According to HSE06 hybrid DFT, a (010)-oriented surface of Fe2C (Pbcm) (7.3 Å film) has an E_vac − EF of 4.55 eV.
According to r2SCAN+SOC, the (110) surface of Cs2TaBr6 (Fm-3m) (15.1 Å film) has an E_vac − EF of 3.85 eV.
At the r2SCAN meta-GGA level, a (100)-oriented surface of Rh2LaSbAs (P4/nmm) (6.6 Å film) shows an E_vac − EF of 3.94 eV.
According to DFT-LDA, a (110)-oriented surface of AuMgSr2 (P4/mmm) (13.4 Å film) has an E_vac − EF of 2.86 eV.
According to rVV10, a (110)-oriented surface of Zn2CuRu (Fm-3m) (8.3 Å film) has an E_vac − EF of 4.83 eV.
At the r2SCAN meta-GGA level, a neutral Sb-on-S antisite (3-fold site) in a sheet of Sb2S3 (30-atom cell) (remark: doubtful) shows an E_vac − EF of 5.25 eV.
According to r2SCAN+D3(BJ), the (001) surface of YZr2N3 (I4/mmm) (13.9 Å film) (remark: doubtful) has an E_vac − EF of 2.16 eV.
According to r2SCAN meta-GGA, a (110)-oriented surface of CuAuNi2 (P4mm) (7.7 Å film) has an E_vac − EF of 4.88 eV.
According to DFT (PBEsol), a (010)-oriented surface of SnPt2SrAs (P21/m) (8.9 Å film) has an E_vac − EF of 4.04 eV.
According to r2SCAN meta-GGA, a (100)-oriented surface of Al5Ni3Ru2 (Cmmm) (8.1 Å film) has an E_vac − EF of 4.88 eV.
According to r2SCAN+rVV10, the (001) surface of Fe2Ir (C2/m) (5.8 Å film) has an E_vac − EF of 4.86 eV.
According to DFT (PBEsol), a (11-20)-oriented surface of BiRu2O6 (P-31m) (7.8 Å film) has an E_vac − EF of 5.29 eV.